Simulation summary

The N$_{\mathrm{i}}$–Ge$_{\mathrm{Ga}}$ center in GaN (charge +1, spin 1/2, about C1 symmetry, nucleus: N with 1 N at 1.33 Å, 1 Ge at 1.80 Å and 1 Ga at 1.91 Å, part of the defect, 1.33 Å from the atom with the most spin) was studied in r²SCAN on HSE06 geometries (remark: in a test radical the isotropic part was over 25% off the all-electron value), where its ¹⁴N isotropic hyperfine coupling constant equals 16.9 MHz and its axial part b of the ¹⁴N hyperfine interaction (A∥ = a$_{iso}$ + 2b) equals 15.5 MHz.